Calculations on a (010)-oriented monoclinic Sc3Hf2NbN6 surface (#12) (film 9.4 angstroms in thickness) with HSE06 hybrid DFT yield a theoretical band gap of 0.0 eV.
With DFT (PBEsol), we obtain for a (101)-oriented tetragonal La2Pd2Sn surface (#127) (film 12.2 angstroms in thickness) a surface energy of 1.2 J/m2.
With HSE06 hybrid DFT, we obtain for La4PtPd3 (Pmm2) a bulk modulus of 71 GPa.
With HSEsol, we obtain for a (100)-oriented orthorhombic MgZn4Se4Te surface (#44) (film 8.2 angstroms in thickness) an ionization energy of 6.0 eV.
With HSE06 hybrid DFT, we obtain for neutral C in an interstitial position in hexagonal ZrRh6Ge4 (#187) (periodic cell with 33 atoms) a density of states within about 0.4 eV of the Fermi level of 0.317 states/eV per atom.
With r2SCAN meta-GGA, we obtain for an Y atom occupying a Ba lattice site in trigonal Ba3Ga3Si2NbO14 (#150) (site fraction 1/6) a lattice constant a of 8.428 Å, a lattice constant c of 5.213 Å, a mean distance from the doped site to its 8 nearest neighbours of 2.479 Å and a change in volume per atom of -2.897 %.
Calculations on a Zn atom occupying a Ga lattice site (6-fold site) in rhombohedral Ni6Ga8Al (#148) (site fraction 1/16) with r2SCAN meta-GGA yield a lattice constant a of 6.957 Å, a lattice constant c of 14.54 Å, a mean distance from the doped site to its 6 nearest neighbours of 2.437 Å and a change in volume per atom of -0.073 %.
Calculations on BaN3Cl (P21/m) with DFT (PBEsol) yield an energy of formation of -1.0 eV/atom.
Calculations on a Pb atom occupying a Ru lattice site in cubic Lu2Ru2O7 (#227) (site fraction 1/8) with TM (remark: doubtful: it includes the strain energy of another functional's geometry) yield a substitution energy of 0.3 eV.
Calculations on the neutral H vacancy in hexagonal Ca5P3H (#193) (36-atom supercell, elemental reference states) with r2SCAN meta-GGA yield a defect formation energy of 1.2 eV.
Calculations on a (10-10) surface slab of RhIn2 (~13 Å thick, outermost In replaced by Al) with DFT (PBEsol) yield a mean distance to the nearest neighbour of 2.618 Å, a height between the outermost atoms of 10.60 Å and a distance from a replaced site to the nearest atom of the rest of the film of 2.419 Å.
Calculations on orthorhombic Ta4VSi (#38) with r2SCAN meta-GGA yield an energy of formation of -0.2 eV/atom.
Calculations on a neutral Cu-on-Ti antisite in Ti2CoCuAl4 (R-3m) (32-atom cell, from the pure elements) with r2SCAN+rVV10 (remark: doubtful: it includes the strain energy of another functional's geometry) yield a defect formation energy of -1.5 eV.
With HSE06 hybrid DFT, we obtain for a neutral Sr vacancy (site 1 of 2) in Sr3VN3 (Cmcm) (28-atom cell) (remark: doubtful) a theoretical widest gap near the Fermi level of 0.718 eV.
Calculations on tetragonal Co3Si (#139) with BLYP yield a theoretical band gap of 0.0 eV. Experimentally, Co3Si (phase not stated) has a band gap of 0 eV (metallic, no gap).
With rMS-RPBEl, we obtain for a (110)-oriented tetragonal RhCo2Ni surface (#99) (film 7.2 angstroms in thickness) a theoretical band gap of 0.0 eV.
Calculations on tetragonal Ag2CuSnSe4 (#82) with vdW-DF2 yield a density of states within about 0.4 eV of the Fermi level of 0.544 states/eV per atom.
With DFT-LDA, we obtain for monoclinic InAg17Te12 (#5) a density of states within about 0.4 eV of the Fermi level of 0.390 states/eV per atom.
With HSE06 hybrid DFT, we obtain for BaTlSb (P63mc) a theoretical smallest direct gap of 1.457 eV.
Calculations on a B atom occupying a C lattice site (site 4 of 4) in rhombohedral Hf2Ta5C7 (#166) (14.3% B-doped) with r2SCAN+rVV10 yield a density of states within about 0.4 eV of the Fermi level of 0.263 states/eV per atom.
With DFT (PBEsol), we obtain for orthorhombic Ca4MgTe5 (#71) a bulk modulus of 42 GPa.
Calculations on an As atom occupying an O lattice site in cubic double perovskite Sr2AlNbO6 (site fraction 1/24) with DFT (PBEsol) yield a net spin moment of the cell of 1 μB and a largest spin moment on one atom of 0.286 μB.
Calculations on trigonal Zr8NO2 (#164) with SevenNet-0 (machine-learned potential) yield a lowest optical phonon at the zone centre (negative if imaginary) of 37.64 cm⁻¹.
Calculations on hexagonal La2Zn6Ge3 (#189) with HSEsol yield a density of states within about 0.4 eV of the Fermi level of 0.118 states/eV per atom.